We ran PBEsol on Ti$_2$ZrC (space group C2/m) and found that its formation energy from the elements is -0.5 eV per atom.
We ran MACE-MPA-0 (machine-learned potential) on PdNiP (space group P-62m) and found that its formation energy from the elements is -0.5 eV per atom.
We ran LDA on Li2Hg2TeSe (space group C2/m) (remark: doubtful: it includes the strain energy of another functional's geometry) and found that its formation energy from the elements is -0.5 eV per atom.
We ran PBEsol on NbNi$_6$Cd (space group P4/mmm) and found that its formation energy from the elements is -0.2 eV per atom.
When Ba2Y2O5 (space group C2/m) is calculated with PBEsol, the formation energy from the elements is -3.2 eV per atom.
When Mg$_2$AsN$_3$ (space group Cmc2$_1$) is calculated with PET-MAD-S 1.6 (machine-learned potential), the formation energy from the elements is -0.7 eV per atom.
We ran PBEsol on Ca$_2$Zn$_5$O$_7$ (space group R3m) and found that its formation energy from the elements is -1.8 eV per atom.
We ran PBEsol on Sc$_4$RhPd$_3$ (space group P4/mmm) and found that its formation energy from the elements is -0.9 eV per atom.
We ran revTPSS on Ga5AlAs4N2 (space group P3m1) (remark: doubtful: it includes the strain energy of another functional's geometry) and found that its formation energy from the elements is -0.1 eV per atom.
We ran PET-OMAD-S (machine-learned potential) on Mg4Sn3GeAs8 (space group P1) and found that its formation energy from the elements is -0.3 eV per atom.
We ran HSE06 on CaLaNi (space group Cmcm) and found that its formation energy from the elements is -0.2 eV per atom.
When Sr$_2$Ru$_4$Ge$_2$AsP (space group Amm2) is calculated with LDA, the formation energy from the elements is -0.7 eV per atom.
We ran PBEsol on Zr$_2$Ti$_3$WC$_6$ (space group P4/mmm) and found that its formation energy from the elements is -0.7 eV per atom.
We ran HSE06 on In$_3$GaSbAs$_3$ (space group Amm2) and found that its formation energy from the elements is -0.3 eV per atom.
We ran AM05 on Y$_2$Se$_3$ (space group R-3c) and found that its formation energy from the elements is -1.8 eV per atom.
We ran r²SCAN+SOC on Zn3CdSSe3 (space group R3m) (remark: doubtful: it includes the strain energy of another functional's geometry) and found that its formation energy from the elements is -0.6 eV per atom.
When Ba$_2$LaBiO$_6$ (space group Fm-3m) is calculated with MACE-MPA-0+D3(BJ) (machine-learned potential), the formation energy from the elements is -2.6 eV per atom.
We ran r2SCAN on Sb3Te2 (space group R-3m) and found that its formation energy from the elements is 0.0 eV per atom.
We ran r²SCAN+SOC on Ta$_4$CN$_3$ (space group P2/m) and found that its formation energy from the elements is -1.1 eV per atom.
When AgTlSe$_2$ (space group R-3m) is calculated with rMS-RPBEl, the formation energy from the elements is 0.0 eV per atom.
We ran PBEsol on AlBiO$_4$ (space group Cmmm) and found that its formation energy from the elements is -1.7 eV per atom.
When LaGeN$_2$F (space group Cmcm) is calculated with HSE06 (remark: doubtful: it includes the strain energy of another functional's geometry), the formation energy from the elements is -1.1 eV per atom.
We ran PET-OMAD-S+D3(BJ) (machine-learned potential) on MgGa$_2$SnN$_4$ (space group I-42m) and found that its formation energy from the elements is -0.6 eV per atom.
We ran PBEsol on TaW$_2$VP$_4$ (space group P-6m2) and found that its formation energy from the elements is -0.8 eV per atom.
When NaHgSbSe4 (space group I-4) is calculated with MACE-MPA-0 (machine-learned potential) (remark: doubtful: it relaxed to a cell whose proportions differ from the given one's by over 8%), the formation energy from the elements is -0.3 eV per atom.
When LiAgO (space group F-43m) is calculated with RPA@r²SCAN, the formation energy from the elements is -0.7 eV per atom.
When WVC (space group P-3m1) is calculated with PBEsol, the formation energy from the elements is -0.4 eV per atom.
When Rb2AuI (space group R-3m) is calculated with LDA, the formation energy from the elements is -0.9 eV per atom.
When RbBiSeTe (space group R3m) is calculated with HSE06, the formation energy from the elements is -0.8 eV per atom.
We ran RPA@r²SCAN on MoCo$_2$B$_2$ (space group I4/mmm) and found that its formation energy from the elements is -0.2 eV per atom.
We ran PBEsol on Pb$_4$Cd$_2$S$_3$Se$_3$ (space group C2/m) and found that its formation energy from the elements is -0.5 eV per atom.
When KBiSe$_2$ (space group R3m) is calculated with r2SCAN, the formation energy from the elements is -0.9 eV per atom.